DFT results

## Sr<sub>2</sub>MgGa<sub>4</sub>Sn<sub>3</sub> (P-4m2)
r²SCAN results
quadrupole coupling size (Mg): 3.87 MHz
highest NQR line (Mg): 1.16 MHz

## BaCdS2 (Pnma)
r²SCAN+rVV10 results
bulk modulus: 47 GPa

## ZnCr<sub>3</sub>(SO<sub>4</sub>)<sub>6</sub> (R3)
r²SCAN+U results
bulk over shear modulus: 1.55
longitudinal sound speed: 5.94 km/s
transverse sound speed: 3.50 km/s
mean sound speed: 3.87 km/s
Debye temperature: 497 K
minimum lattice thermal conductivity: 1.3 W/(m K)

## MgMoRh<sub>6</sub> (P4/mmm)
r²SCAN results
mean Bader charge (Mg): 1.61 e
mean Bader charge (Mo): 1.07 e
mean Bader charge (Rh): -0.45 e

## Sr2Au4Ge3Sb (P-4m2)
r²SCAN results
density: 9.57 g/cm³

## NiPtCuSn (F-43m)
r²SCAN results
volume: 14 Å³/atom

## Ba2CeInS5 (Cmc21)
r²SCAN+rVV10 results
volume: 27 Å³/atom

## Mn<sub>3</sub>As (Cmcm)
r²SCAN results
density: 6.51 g/cm³

## CsPuGeS<sub>4</sub> (P-1)
r²SCAN+rVV10 results
volume: 28 Å³/atom

## Sr<sub>2</sub>Ni<sub>4</sub>Sb<sub>3</sub>As (P-4m2)
r²SCAN results
unscreened plasma energy of free electrons: 3.86 eV
least unscreened plasma energy over polarisations: 2.45 eV
lowest plasmon: 14.79 eV
plasmonic quality −ε1/ε2 at 633 nm: 0.36
sunlight absorbed by an opaque piece: 44 %
daylight through a 10 nm film: 50 %

## K<sub>2</sub>CuCl<sub>3</sub>F (Amm2)
r²SCAN+rVV10 results
electron density of states mass: 11 m_e
effective density of conduction states at 300 K: 8.8e+20 per cm³
distance to the next conduction band of its spin: 2.76 eV
hole mass: 3.4 m_e
hole density of states mass: 8.1 m_e
effective density of valence states at 300 K: 5.8e+20 per cm³

## LaMg<sub>7</sub>Al<sub>5</sub> (Imm2)
r²SCAN results
resistivity times mean free path along worst axis: 20.7 ×10⁻¹⁶ Ω m²

## Ba<sub>12</sub>Au<sub>6</sub>N (R-3)
r²SCAN results
resistivity times mean free path along worst axis: 67.3 ×10⁻¹⁶ Ω m²

## MgCoSb (R-3m)
r²SCAN results
mean spins with what they induce (Co): 1.03 μB

## Ba<sub>4</sub>YRu<sub>3</sub>O<sub>12</sub> (Cm)
r²SCAN results
electrons per atom (filled shells, Ba 5p): 5.9
band centre from the valence band top (filled shells, Ba 5p): -12.33 eV
electrons per atom (filled shells, Y 4d): 1.3
band centre from the valence band top (filled shells, Y 4d): -3.97 eV
electrons per atom (filled shells, Ru 4d): 5.8
band centre from the valence band top (filled shells, Ru 4d): -4.33 eV

## Tl<sub>2</sub>VF<sub>6</sub> (Immm)
HSE06 results
sizes of the largest moments within atomic spheres (V): 0.78 μB